According to DFT (PBE), the (001) surface of rock-salt LaTe [Fm-3m] (6.4 Å film) has a density of states N(E) averaged over approximately EF ± 0.2 eV of 0.539 states/eV per atom. According to DFT (PBE), the (110) surface of FeCoPd₂ [Pmmm, no. 47] (film thickness 6.6 Å) has a density of states N(E) averaged over approximately EF ± 0.2 eV of 0.993 states/eV per atom, a spin polarization around the Fermi energy of -77.64 % and a maximum atom-resolved spin moment of 3.155 μ_B. According to DFT (PBE), the (110) surface of Fe₂Co₃Al [P4/mmm, no. 123] (film thickness 8.1 Å) (remark: doubtful) has a density of states N(E) averaged over approximately EF ± 0.2 eV of 0.622 states/eV per atom and a spin polarization around the Fermi energy of -30.53 %. According to DFT (PBE), the (110) surface of ordered Al₀.₅Ga₀.₅As [P4/mmm, no. 123] (film thickness 5.4 Å) (remark: doubtful) has a density of states N(E) averaged over approximately EF ± 0.2 eV of 0.443 states/eV per atom. According to r2SCAN+SOC, the (10-10) surface of MoNbAs₂ [P-3m1, no. 164] (film thickness 14.4 Å) has a density of states N(E) averaged over approximately EF ± 0.2 eV of 0.486 states/eV per atom. At the WC level, the (10-10) surface of hcp Al [P6₃/mmc, no. 194] (film thickness 4.9 Å) shows a density of states N(E) averaged over approximately EF ± 0.2 eV of 0.487 states/eV per atom. At the DFT (PBE) level, YbBiSb [Amm2, no. 38] (remark: doubtful) shows a density of states N(E) averaged over approximately EF ± 0.2 eV of 0.744 states/eV per atom. At the RPBE+D3 level, the (100) surface of GaSb [I-4m2, no. 119] (film thickness 11.1 Å) shows a density of states N(E) averaged over approximately EF ± 0.2 eV of 0.342 states/eV per atom. At the DFT (PBE) level, the (010) surface of orthorhombic PtSi [Pnma] (7.2 Å film) shows a density of states N(E) averaged over approximately EF ± 0.2 eV of 0.374 states/eV per atom. At the DFT (PBEsol) level, the (001) surface of Be₃Cu [C2/m, no. 12] (film thickness 19.3 Å) shows a density of states N(E) averaged over approximately EF ± 0.2 eV of 0.154 states/eV per atom. According to DFT (PBEsol), the (010) surface of MoPt2-type VPt₂ (film thickness 5.7 Å) has a density of states N(E) averaged over approximately EF ± 0.2 eV of 1.409 states/eV per atom. According to DFT (PBE), Y₂C electride has a density of states N(E) averaged over approximately EF ± 0.2 eV of 0.911 states/eV per atom and a Fermi velocity averaged over the Fermi surface of 2.180 10⁵ m/s. According to r2SCAN+rVV10, YCo₂Ge₂ [I4/mmm, no. 139] has a density of states N(E) averaged over approximately EF ± 0.2 eV of 0.494 states/eV per atom. At the DFT (PBEsol) level, the (110) surface of ordered Mg₀.₅Hg₀.₅S [P4/mmm, no. 123] (film thickness 16.3 Å) shows a density of states N(E) averaged over approximately EF ± 0.2 eV of 0.213 states/eV per atom. According to DFT-LDA, the (11-20) surface of ordered W₀.₅Mo₀.₅N [P3m1, no. 156] (film thickness 8.7 Å) has a density of states N(E) averaged over approximately EF ± 0.2 eV of 0.551 states/eV per atom. According to DFT (PBEsol), the (110) surface of δ-TiN (film thickness 10.5 Å) has a density of states N(E) averaged over approximately EF ± 0.2 eV of 0.463 states/eV per atom.